DFT results

Q: What does r2SCAN give for CuBiOTe (P4/nmm) (+1.5% [100] uniaxial strain, lateral dimensions fixed)?
A: The density of states within about 0.2 eV of the Fermi level is 0.060 states/eV per atom, the energy relative to the unstrained cell is 1.873 meV/atom and the uniaxial stress, positive in tension is 1.944 GPa.

Q: What does rev-vdW-DF2 give for MgSn2Te3 (P-3m1)?
A: The density of states within about 0.2 eV of the Fermi level is 0.018 states/eV per atom.

Task: estimate the LDA+SOC result for L10 AuCu (P4/mmm) (-2% axial strain in the [100] direction).
Answer: density of states within about 0.2 eV of the Fermi level 0.269 states/eV per atom and mean Fermi velocity 10.32 10⁵ m/s

Task: estimate the SOGGA result for Nb2VN3 (Amm2).
Answer: density of states within about 0.2 eV of the Fermi level 0.165 states/eV per atom

Q: What does TASK give for CsCd2 (Imma)?
A: The density of states within about 0.2 eV of the Fermi level is 0.614 states/eV per atom.

Q: What does r2SCAN give for Pd3Se2 (R32) (under 5 GPa pressure)?
A: The density of states within about 0.2 eV of the Fermi level is 0.346 states/eV per atom.

Task: estimate the PBEsol+SOC result for Ta3Ti2CN4 (P-6m2).
Answer: density of states within about 0.2 eV of the Fermi level 0.543 states/eV per atom, largest spin moment on one atom 0.200 μB and largest orbital moment on one atom, in size 0.004 μB

Task: estimate the HSE06 result for ZnLa3O (Pm-3m) (remark: doubtful).
Answer: density of states within about 0.2 eV of the Fermi level 0.554 states/eV per atom

Q: What does LAK give for V2NbSb (Ama2) (at the lattice parameters of Ti2NbSb)?
A: The density of states within about 0.2 eV of the Fermi level is 0.519 states/eV per atom.

Q: What does PBEsol give for ScHf3N4 (Cmmm) (at the lattice parameters of ScTi3N4)?
A: The density of states within about 0.2 eV of the Fermi level is 0.229 states/eV per atom.

Task: estimate the HSEsol result for SrRuZn (P-6m2) (remark: doubtful: it relaxed to a cell whose proportions differ from the given one's by over 8%).
Answer: density of states within about 0.2 eV of the Fermi level 0.524 states/eV per atom and mean Fermi velocity 5.249 10⁵ m/s

Task: estimate the HSE06 result for Ni3Ge (P63/mmc) (+2.4% uniaxial strain along [1-100]).
Answer: density of states within about 0.2 eV of the Fermi level 0.350 states/eV per atom, energy relative to the unstrained cell 4.305 meV/atom and uniaxial stress, positive in tension 5.158 GPa